OH-terminated amorphous SiO2 (4.1 OH nm⁻²), reaction [C4H9O3P]H* + Ru(EtCp)(dmpd) → [C4H9O3P]Ru(EtCp)* + Hdmpd (Ru(EtCp)(dmpd) = (2,4-dimethylpentadienyl)(ethylcyclopentadienyl)ruthenium) at a full inhibitor layer of butylphosphonic acid (bound by BuPO3H2 + OH* → PC4H10O3* + H2O; 3.4 per nm²), 1.45 nm² supercell, gas pressure 10 Pa
functional: transition-state theory on ωB97M-V//r²SCAN+rVV10
remark: not checked against measurements; one patch of a glass that a learned potential made; the separated products may be too high; the slab has a lower form; with estimated vibrations
log10 of the rate constant of desorption of the gaseous product in s⁻¹ (250 °C): 5.8